DFT results

Task: estimate the r²SCAN with HSE06's shift result for amorphous Si40Al31Hf29 oxynitride with 26% N (remark: a learned potential made the glass).
Answer: calculated optical band gap Eg from the Tauc plot 4.49 eV and refractive index at 633 nm 1.851

Task: estimate the r²SCAN with HSE06's shift result for non-crystalline Hf0.86Ta0.14Ox (remark: a learned potential made the glass).
Answer: calculated optical band gap Eg from the Tauc plot 5.03 eV and refractive index at 633 nm 2.103

Task: estimate the r²SCAN with HSE06's shift result for non-crystalline silicon yttrium magnesium boron oxynitride (Si0.51Y0.19Mg0.18B0.12O1.253N0.275) (remark: a learned potential made the glass).
Answer: calculated optical band gap Eg from the Tauc plot 5.36 eV and refractive index at 633 nm 1.726

Task: estimate the r²SCAN with HSE06's shift result for amorphous Si76Al18B6 oxynitride with 46% N (remark: a learned potential made the glass).
Answer: calculated optical band gap Eg from the Tauc plot 5.33 eV and refractive index at 633 nm 1.752

Task: estimate the r²SCAN with HSE06's shift result for non-crystalline La0.51Zr0.42Ge0.07O1.75 (remark: a learned potential made the glass).
Answer: calculated optical band gap Eg from the Tauc plot 5.19 eV and refractive index at 633 nm 2.067

Task: estimate the r²SCAN with HSE06's shift result for non-crystalline silicon aluminum boron oxynitride (Si0.66Al0.22B0.12O1.377N0.302) (remark: a learned potential made the glass).
Answer: calculated optical band gap Eg from the Tauc plot 5.97 eV and refractive index at 633 nm 1.592

Task: estimate the r²SCAN with HSE06's shift result for non-crystalline Si0.45Se0.36Te0.19 (remark: a learned potential made the glass; this method failed a lab check: Tauc gap, between like materials).
Answer: calculated optical band gap Eg from the Tauc plot 1.82 eV

Q: What does r²SCAN with HSE06's shift give for non-crystalline Te0.63Ga0.29Se0.08 (remark: a learned potential made the glass; this method failed a lab check: Tauc gap, between like materials)?
A: The calculated optical band gap Eg from the Tauc plot is 0.798 eV.

Task: estimate the r²SCAN with HSE06's shift result for non-crystalline Si0.61B0.32Zn0.07O1.77 (remark: a learned potential made the glass).
Answer: calculated optical band gap Eg from the Tauc plot 6.81 eV and refractive index at 633 nm 1.474

Q: What does r²SCAN with HSE06's shift give for non-crystalline ZrHfSiOx (Zr:Hf:Si = 42:32:26) (remark: a learned potential made the glass)?
A: The calculated optical band gap Eg from the Tauc plot is 5.45 eV and the refractive index at 633 nm is 1.982.

Q: What does r²SCAN with HSE06's shift give for non-crystalline Y0.65Si0.18Ta0.17O1.76 (remark: a learned potential made the glass)?
A: The calculated optical band gap Eg from the Tauc plot is 5.21 eV and the refractive index at 633 nm is 1.935.

Q: What does r²SCAN with HSE06's shift give for amorphous Sb40Te52S8 (remark: a learned potential made the glass; this method failed a lab check: Tauc gap, between like materials)?
A: The calculated optical band gap Eg from the Tauc plot is 0.767 eV.